AuTlS2 in P4/mbm, Sn substituting for Tl, 1 in 8 by revTPSS (remark: doubtful: it includes the strain energy of another functional's geometry) → substitution energy 0.53 eV
MgPb2S2Se in P-3m1 by PBEsol → bulk modulus 62 GPa
ZrSi2O6 in C2/c by MACE-MPA-0 (machine-learned potential) → formation energy -3.14 eV per atom
TaWMo2C4 in P3m1 by PBEsol → bulk modulus 364 GPa
Hf3MoFe8 in Cm by r²SCAN → density of states within about 0.4 eV of the Fermi level 0.607 states/eV per atom, spin polarisation near the Fermi level 21.96 %, largest spin moment on one atom 2.582 μB
monoclinic Zn9Sc2Ca in C2/m, (1 0 0) surface plane, 4.3 Å thick film by PBEsol → density of states within about 0.2 eV of the Fermi level 0.942 states/eV per atom
monoclinic NiMnS4 in C2/m, two-dimensional crystal, 1 layer thick by rVV10 (remark: doubtful) → spin polarisation near the Fermi level -33.09 %
tetragonal ZnPt3V2 in P4/mmm, (1 1 0) surface plane, 7.7 Å thick film by PBEsol → density of states within about 0.2 eV of the Fermi level 1.024 states/eV per atom